Computed values

crystal & symmetry & case & theory & remark & ρ$_{0}$ [μΩ·cm] & concentration-normalised residual resistivity of the defects [μΩ cm per % of sites] \\
\hline
Ta & Im-3m & randomly placed Nb atoms on Ta sites, 12.0 per 100 lattice sites, atoms at rest, averaged over directions & r2SCAN + Kubo-Greenwood on PBEsol geometries & spin-orbit coupling, which is left out, would probably raise it & 1.8 & 0.15 \\